PBEsol on HSE06 geometries run on HfO2 (space group Pca21), C on O's site next to C on O's site, charge +1, spin 1/2, on the O site with 4 Hf at a mean 2.18 Å and the O site with 4 Hf at a mean 2.18 Å, about C1 symmetry, nucleus: Hf with 6 O at 1.97 to 2.48 Å and 2 C at 2.27 to 2.29 Å, 2.27 Å from the atom with the most spin (remark: the electron may be partly the host's own) finished: Voronoi atomic spin population ρ = 0.103 electrons
r²SCAN on HSE06 geometries run on 4H-carborundum (space group P6_3mc), pair made of Si-site vanadium and C-site F, 4H polytype, charge +3, spin 1/2, on the quasi-cubic site of C and the quasi-cubic site of Si, about C1 symmetry, nucleus: C with 3 Si at 1.86 to 1.87 Å and 1 V at 1.96 Å, 1.96 Å from the atom with the most spin finished: Voronoi atomic spin population ρ = 0.026 electrons